First-principles data

We ran r²SCAN+D3(BJ)-ATM on a neutral copper interstitial defect (Cu_i) in alpha-tin in Fd-3m, no. 227 (32-atom cell, from the pure elements) (remark: doubtful) and found that its formation energy is 1.57 eV. When neutral interstitial aluminum (Al_i) in trigonal Co2AlPb2 in P-3m1, no. 164 (30-atom cell, from the pure elements) is calculated with LDA, the formation energy is 0.32 eV. When a neutral missing nitrogen atom (v_N) (site 1 of 2) in beta-silicon nitride (42-atom cell, Si-rich) is calculated with PBE+D3 (remark: doubtful: it includes the strain energy of another functional's geometry), the formation energy is 3.78 eV. We ran PBEsol on a neutral missing selenium atom (v_Se) (next to 2 Mo and 1 W) in monoclinic WMo3S5Se3 in Pm, no. 6 (24-atom cell, from the pure elements) (remark: doubtful: it includes the strain energy of another functional's geometry) and found that its formation energy is 2.79 eV. We ran r2SCAN on a neutral Li interstitial in cubic Ag2O in Pn-3m (24-atom cell, Ag-rich) (remark: doubtful: it includes the strain energy of another functional's geometry) and found that its formation energy is -1.20 eV. When a neutral missing oxygen atom (v_O) (site 2 of 3) in θ-aluminum oxide (30-atom cell, Al-rich) is calculated with r²SCAN+D3(BJ)-ATM, the formation energy is 1.34 eV. When a neutral Fe vacancy in BaFe2Al9 in P6/mmm (24-atom cell, from the pure elements) is calculated with MS2 (remark: doubtful: it includes the strain energy of another functional's geometry), the formation energy is 1.22 eV. We ran PET-OMat-S (machine-learned potential) on a neutral Sc vacancy in Sc2Sn2O7 in Fd-3m (44-atom cell, from the pure elements) and found that its formation energy is 12.36 eV. We ran PBEsol on a neutral missing tantalum atom (v_Ta) in hexagonal TaMo2CrN4 in P-6m2, no. 187 (32-atom cell, from the pure elements) and found that its formation energy is 3.25 eV. When a neutral zinc-on-magnesium antisite (Zn_Mg) (site 2 of 2) in trigonal MgZnO2 in P3m1, no. 156 (32-atom cell, from the pure elements) is calculated with PBEsol, the formation energy is 2.41 eV. We ran SevenNet-0+D3(BJ) (machine-learned potential) on a neutral F interstitial in K2GeF6 in P-3 (27-atom cell, from the pure elements) and found that its formation energy is 0.80 eV. We ran r2SCAN on a neutral molybdenum-on-sulfur antisite (Mo_S) in a sheet of MoS2 (molybdenum disulphide) (36-atom cell, S-rich) and found that its formation energy is 8.15 eV. We ran PBE on a neutral missing sulfur atom (v_S) (site 4 of 8) in orthorhombic Al4GeSiS10 in Pmn2_1, no. 31 (32-atom cell, from the pure elements) and found that its formation energy is 0.68 eV. We ran vdW-DF-cx on a neutral missing selenium atom (v_Se) (site 3 of 3) in trigonal Mo2Se3Te in P3m1, no. 156 (24-atom cell, from the pure elements) (remark: doubtful: it includes the strain energy of another functional's geometry) and found that its formation energy is 3.35 eV. When a neutral H interstitial in Al5BP6 in Cm (36-atom cell, from the pure elements) is calculated with PBE, the formation energy is 0.23 eV. When a neutral Li interstitial in MgZnAl4O8 in F-43m (28-atom cell, from the pure elements) is calculated with MACE-MPA-0 (machine-learned potential), the formation energy is 1.82 eV. When a neutral Pt vacancy in PtSeTe in P3m1 (27-atom cell, from the pure elements) is calculated with PBEsol, the formation energy is 2.04 eV. When a neutral niobium-on-titanium antisite (Nb_Ti) (11-fold site) in hexagonal Ti5Nb in P6/mmm, no. 191 (36-atom cell, Ti-rich) is calculated with r²SCAN+SOC (remark: doubtful: it includes the strain energy of another functional's geometry), the formation energy is -0.05 eV. When a neutral missing zinc atom (v_Zn) (site 5 of 6) in trigonal Zn6S2Se3Te in P3m1, no. 156 (36-atom cell, from the pure elements) is calculated with PBE+D3 (remark: doubtful: it includes the strain energy of another functional's geometry), the formation energy is 1.40 eV. When a neutral gallium-on-antimony antisite (Ga_Sb) in trigonal GaSb (gallium antimonide) in P3m1, no. 156 (36-atom cell, Sb-rich) is calculated with r2SCAN (remark: doubtful), the formation energy is 1.59 eV. We ran PBE on a neutral Zr vacancy in HfZrTiN3 in Imm2 (30-atom cell, from the pure elements) (remark: doubtful: it includes the strain energy of another functional's geometry) and found that its formation energy is 2.36 eV. We ran PBE on a neutral missing lead atom (v_Pb) in tetragonal lead monoxide (32-atom cell, Pb-rich) (remark: doubtful: it includes the strain energy of another functional's geometry) and found that its formation energy is 3.93 eV. When a neutral missing titanium atom (v_Ti) (site 1 of 2) in tetragonal BaSr2Ti3O9 in P4/mmm, no. 123 (30-atom cell, from the pure elements) is calculated with r2SCAN (remark: doubtful: the cell's symmetry or starting geometry may have kept it from a lower structure), the formation energy is 16.25 eV. We ran r²SCAN+rVV10 on a neutral Te-on-Se antisite (next to 3 Mo) in TaMoSe2Te2 in P3m1 (24-atom cell, from the pure elements) and found that its formation energy is 0.45 eV. We ran MACE-MPA-0 (machine-learned potential) on a neutral Ta vacancy (site 2 of 2) in Ta2WMoS8 in Pmm2 (24-atom cell, from the pure elements) (remark: doubtful: it includes the strain energy of another functional's geometry) and found that its formation energy is 5.84 eV. We ran PBEsol on a neutral Al vacancy (site 3 of 8) in Al8P3As5 in R3m (48-atom cell, from the pure elements) and found that its formation energy is 5.01 eV. We ran r2SCAN on neutral interstitial sulfur (S_i) in orthorhombic indium monosulfide (32-atom cell, In-rich) (remark: doubtful: it relaxed to a cell whose proportions differ from the given one's by over 8%) and found that its formation energy is 2.42 eV. We ran MS2 on a neutral missing carbon atom (v_C) in hexagonal GeSiCSn in P6_3mc, no. 186 (32-atom cell, from the pure elements) (remark: doubtful: it includes the strain energy of another functional's geometry) and found that its formation energy is 0.13 eV. When a neutral missing oxygen atom (v_O) (site 3 of 6) in monoclinic LuAl3O6 in Cm, no. 8 (30-atom cell, from the pure elements) is calculated with MACE-MPA-0+D3(BJ) (machine-learned potential), the formation energy is 7.88 eV. When neutral interstitial phosphorus (P_i) in tetragonal Zn3PbSn2P6 in P-4m2, no. 115 (24-atom cell, from the pure elements) is calculated with LDA (remark: doubtful: it includes the strain energy of another functional's geometry), the formation energy is 1.31 eV. We ran LAK on a neutral W vacancy (next to 4 Nb and 4 W) in Nb2W3 in I4/mmm (25-atom cell, W-rich) (remark: doubtful: it includes the strain energy of another functional's geometry) and found that its formation energy is 3.17 eV. We ran MACE-MPA-0+D3(BJ) (machine-learned potential) on a neutral Cl vacancy (4-fold site) in Ba2BiSbO4Cl2 in Amm2 (30-atom cell, from the pure elements) and found that its formation energy is 3.13 eV.